When CaV<sub>2</sub>O<sub>6</sub> (space group #15) is calculated with HSE06, the calculated direct gap E<sub>g</sub>^dir is 4.75 eV and the calculated E<sub>gap</sub> with SO coupling is 4.70 eV.
When Rb<sub>2</sub>La<sub>2</sub>CeO<sub>6</sub> (space group #12) is calculated with HSE06, the calculated direct gap E<sub>g</sub>^dir is 4.36 eV, the calculated E<sub>gap</sub> with SO coupling is 4.21 eV and the calculated lowest direct energy gap with spin–orbit effects is 4.21 eV.
We ran r2SCAN+U on LiLaNp<sub>2</sub>O<sub>8</sub> (space group #65) and found that its calculated direct gap E<sub>g</sub>^dir is 2.06 eV and its calculated E<sub>gap</sub> with SO coupling is 1.64 eV.
When Rb<sub>3</sub>ThPu<sub>2</sub>Te<sub>6</sub> (space group #12) is calculated with HSE06, the calculated direct gap E<sub>g</sub>^dir is 0.35 eV.
When CsMoF5 (space group C2/c) is calculated with HSE06, the calculated direct gap E<sub>g</sub>^dir is 2.79 eV.
We ran HSE06 on CsNpTeSe (space group #160) and found that its calculated direct gap E<sub>g</sub>^dir is 1.81 eV.
We ran r2SCAN+rVV10 on Ba4PNI2 (space group P2/m) and found that its calculated direct gap E<sub>g</sub>^dir is 1.18 eV and its calculated E<sub>gap</sub> with SO coupling is 1.16 eV.
We ran r2SCAN on Cs<sub>2</sub>KRuO<sub>4</sub> (space group #82) and found that its calculated direct gap E<sub>g</sub>^dir is 1.09 eV.